First-principles data

crystal, symmetry, system, theory, remark, result
In2 S2 Se1, -, "neutral missing selenium atom in a sheet, 35 atoms per supercell", PBEsol, -, theoretical largest eigenvalue gap in the neighborhood of the Fermi level 0.859 eV; theoretical energy gap between occupied and unoccupied states 0.000 eV
At1 La1 Ni1 O6, No. 149, "neutral interstitial fluorine atom, 27 atoms per supercell", LC-ωPBE, doubtful, theoretical largest eigenvalue gap in the neighborhood of the Fermi level 5.784 eV
Ga3AlP3Sb, Pmm2, "neutral Ga vacancy (site 1 of 3), 32-atom cell", HSE06, doubtful, theoretical largest eigenvalue gap in the neighborhood of the Fermi level 0.522 eV
Mg2 S5 Te1 Zn4, No. 143, "neutral zinc antisite on the magnesium site (4-fold site), 36 atoms per supercell", r²SCAN+D3(BJ)-ATM, -, theoretical largest eigenvalue gap in the neighborhood of the Fermi level 2.771 eV; theoretical energy gap between occupied and unoccupied states 2.771 eV
Mo4 S1 Se6 Te1, No. 156, -, HSE06+D3(BJ), -, theoretical largest eigenvalue gap in the neighborhood of the Fermi level 0.605 eV; theoretical energy gap between occupied and unoccupied states 0.605 eV
Al1 As1 In1 P1, No. 160, -, PBEsol0, -, theoretical largest eigenvalue gap in the neighborhood of the Fermi level 2.140 eV; theoretical energy gap between occupied and unoccupied states 2.140 eV
scandium oxide fluoride, No. 92, "phosphorus-on-oxygen substitution, substitution level 1/16", DD-r²SCANH, -, theoretical largest eigenvalue gap in the neighborhood of the Fermi level 3.619 eV; theoretical energy gap between occupied and unoccupied states 3.619 eV; total magnetization of the cell 1 Bohr magnetons; largest on-site spin moment 0.497 Bohr magnetons
magnesium cadmium telluride (MgCd3Te4), No. 6, "neutral missing cadmium atom (site 1 of 3), 32 atoms per supercell", HSE06, -, theoretical largest eigenvalue gap in the neighborhood of the Fermi level 1.625 eV; theoretical energy gap between occupied and unoccupied states 0.000 eV; largest on-site spin moment 0.269 Bohr magnetons